DFT results

Compound & System & Functional & Remark & Molecular adsorption energy (negative if bound) [eV] \\
\hline
bare TiN(100) & RuO4 adsorbed on a full inhibitor layer of butanethiol (bound by BuSH → C4H9S* + ½ H2; 5.6 per nm²), less one molecule per cell,, 1.78 nm² cell & rev-vdW-DF2//r²SCAN+rVV10 & not checked against measurements; its electronic state is in doubt; the adsorbed precursor is ionized, so this holds only at about one per cell; the reference layer relaxed to a lower form & -0.68 \\
amorphous HfO$_{2}$ with 6.7 OH/nm² & tricarbonyl(trimethylenemethane)ruthenium adsorbed on a full inhibitor layer of acetic acid (bound by AcOH + OH* → C2H3O2* + H2O; 6.7 per nm²), 1.19 nm² supercell & optB88-vdW//r²SCAN+rVV10 & not checked against measurements; one patch of a glass that a learned potential made & -0.82 \\
amorphous Si3N4 with 4.3 NH2 and 4.3 NH per nm² & RuO4 adsorbed on a full inhibitor layer of acetic acid (bound by AcOH + NH2* → C2H3O2* + NH3; 4.3 per nm²), less one molecule per cell,, 1.16 nm² cell & r²SCAN+rVV10 & not checked against measurements; one patch of a glass that a learned potential made; the slab has a lower form & -0.68 \\
bare Co(0001) surface & MoO2Cl2 adsorbed on a full inhibitor layer of 3-hexyne (bound by hexyne → C6H9* + ½ H2; 3.4 per nm²), 1.47 nm² supercell & optB88-vdW//r²SCAN+rVV10 & not checked against measurements & -0.48 \\
bare Ru(0001) surface & bis(cyclopentadienyl)ruthenium adsorbed on a full inhibitor layer of 3-hexyne (bound by hexyne → C6H9* + ½ H2; 3.2 per nm²), 1.57 nm² supercell & optB88-vdW//r²SCAN+rVV10 & not checked against measurements & -0.79 \\
bare Cu(111) surface & tricarbonyl(trimethylenemethane)ruthenium adsorbed on a full inhibitor layer of trichloro(propyl)silane (bound by Si(nPr)Cl3 → SiC3H7Cl2* + Cl*; 2.0 per nm²), less one molecule per cell,, 1.48 nm² supercell & optB88-vdW//r²SCAN+rVV10 & not checked against measurements & -0.64 \\
bare Mo(110) surface & tricarbonyl(trimethylenemethane)ruthenium adsorbed on a full inhibitor layer of aniline (bound by aniline → C6H6N* + ½ H2; 2.6 per nm²), less one molecule per cell,, 1.54 nm² supercell & r²SCAN+rVV10 & not checked against measurements; the adsorbed molecule has taken so much charge that it has all but reacted & -5.31 \\
amorphous SiO2 with 4.1 OH per nm² & RuO4 adsorbed on a full inhibitor layer of octylphosphonic acid (bound by OctPO3H2 + OH* → PC8H18O3* + H2O; 4.1 per nm²), 1.45 nm² cell & r²SCAN+rVV10 & not checked against measurements; one patch of a glass that a learned potential made; the slab has a lower form & -0.60 \\
bare W(110) & tetrakis(ethylmethylamido)hafnium adsorbed on a full inhibitor layer of 3-hexyne (bound by hexyne → C6H9* + ½ H2; 3.4 per nm²), less one molecule per cell,, 1.48 nm² cell & optB88-vdW//r²SCAN+rVV10 & not checked against measurements & -1.23 \\
native oxide of tungsten, modeled as amorphous WO$_{3}$ with 4.1 OH per nm² & MoO2Cl2 adsorbed on a full inhibitor layer of ethanol (bound by EtOH + OH* → C2H5O* + H2O; 3.4 per nm²), less one molecule per cell,, 1.46 nm² supercell & ωB97M-V//r²SCAN+rVV10 & not checked against measurements; one patch of a glass that a learned potential made & -0.81 \\
amorphous Ta$_{2}$O$_{5}$ with 4.7 OH/nm² & HfCl4 adsorbed on a full inhibitor layer of ethanol (bound by EtOH + OH* → C2H5O* + H2O; 4.7 per nm²), less one molecule per cell,, 1.27 nm² supercell & r²SCAN+rVV10 & not checked against measurements; one patch of a glass that a learned potential made; the slab has a lower form & -1.37 \\
silicon (100) surface, 2×1 dimer reconstruction, with one hydrogen atom on each dimer atom & SiCl4 adsorbed, 1.18 nm² supercell & r²SCAN+rVV10 & not checked against measurements & -0.30 \\
amorphous Al$_{2}$O$_{3}$ with 7.2 OH/nm² & MoCl5 adsorbed on a full inhibitor layer of (dimethylamino)trimethylsilane (bound by SiMe3(NMe2) + H* → SiC3H9* + C2H7N; 2.7 per nm²), less one molecule per cell,, 1.11 nm² supercell & rev-vdW-DF2//r²SCAN+rVV10 & not checked against measurements; one patch of a glass that a learned potential made; the slab has a lower form & -1.22 \\
hydroxylated m-ZrO$_{2}$($\bar{1}$11), bridging OH coverage 4.5 nm⁻² & dicarbonyl(methylcyclopentadienyl)(nitrosyl)molybdenum adsorbed, 1.33 nm² supercell & ωB97M-V//r²SCAN+rVV10 & not checked against measurements & -1.18 \\
a-MoO$_{3}$ surface (4.1 OH nm⁻²) representing the native oxide of molybdenum & bis(tert-butylimido)bis(dimethylamido)molybdenum adsorbed, 1.46 nm² supercell & optB88-vdW//r²SCAN+rVV10 & not checked against measurements; an electron probably moves on adsorption; its electronic state is in doubt; one patch of a glass that a learned potential made; the adsorbed molecule is an ion & -1.75 \\
bare C54-phase TiSi$_{2}$(001) & MoO2Cl2 adsorbed on a full inhibitor layer of pyridine (bound by pyridine → C5H4N* + H*; 3.8 per nm²), less one molecule per cell,, 1.57 nm² supercell & rev-vdW-DF2//r²SCAN+rVV10 & not checked against measurements; the slab has a lower form & -1.55 \\